Calculated properties

DFT-LDA run on WPtNi (space group Imm2), (100) facet, film thickness 4.1 Å (remark: doubtful: it includes the strain energy of another functional's geometry) finished: surface energy γ = 3.04 J m⁻²
DFT-LDA run on anti-K2NiF4-type Ca4Bi2O, (100) facet, film thickness 9.4 Å (remark: doubtful: it includes the strain energy of another functional's geometry) finished: surface energy γ = 1.02 J m⁻²